First-principles data

LAK on r²SCAN geometries gives an O atom (neighbours Ga at 1.87 Å (which has 4 O), In at 2.15 Å (4 O), In at 2.15 Å (5 O); 2.56 Å from the defect) at an O vacancy holding two H (charge 0; as two H on metals; the missing O was bonded to 2 In, 1 Ga and 1 Zn; nearest metals Ga at 1.8 Å, In at 2.2 Å, In at 2.3 Å, Zn at 2.3 Å and In at 3.6 Å) in amorphous InGaZnO4 (cooled at 270 K/ps) (remark: such values missed their lab check; a learned potential made the glass) a ¹⁷O quadrupole coupling C_Q (eQV_zz/h) of 6.33 MHz and a quadrupolar asymmetry parameter ηQ of 0.19.